Simulation summary

At the r2SCAN+rVV10 level, C8H3Cl2FN2 (P21/c, No. 14) shows a nearest neighbours (C–H) of 1.08 Å, a nearest neighbours (C–N) of 1.30 Å, a nearest neighbours (C–F) of 1.34 Å, a nearest neighbours (C–C) of 1.37 Å and a nearest neighbours (C–Cl) of 1.72 Å.

According to r2SCAN+rVV10, Rb2CdGeI6 (R-3, No. 148) has a nearest neighbours (Ge–I) of 2.97 Å, a nearest neighbours (Cd–I) of 2.98 Å and a nearest neighbours (Rb–I) of 3.63 Å.

At the DFT-r2SCAN level, HfNbRu2 (Fm-3m, No. 225) shows a nearest neighbours (Hf–Ru) of 2.77 Å and a nearest neighbours (Nb–Ru) of 2.77 Å.

According to DFT-r2SCAN, CaPdGa2Si (Cmcm, No. 63) has a nearest neighbours (Pd–Si) of 2.38 Å, a nearest neighbours (Pd–Ga) of 2.54 Å and a nearest neighbours (Ca–Si) of 3.07 Å.

At the DFT-r2SCAN level, Li2PtTeO6 (Pnn2, No. 34) shows a nearest neighbours (Li–O) of 1.91 Å, a nearest neighbours (Te–O) of 1.94 Å and a nearest neighbours (Pt–O) of 2.00 Å.

According to DFT-r2SCAN, ZrRh4Sn6 (I-42m, No. 121) has a nearest neighbours (Rh–Sn) of 2.57 Å and a nearest neighbours (Zr–Rh) of 3.08 Å.

According to r2SCAN+U, KLiMn2F6 (R3, No. 146) has a nearest neighbours (Li–F) of 2.08 Å, a nearest neighbours (Mn–F) of 2.09 Å and a nearest neighbours (K–F) of 2.52 Å.

According to DFT-r2SCAN, Ca2NiCu (P21/m, No. 11) has a nearest neighbours (Ni–Cu) of 2.36 Å and a nearest neighbours (Ca–Cu) of 2.94 Å.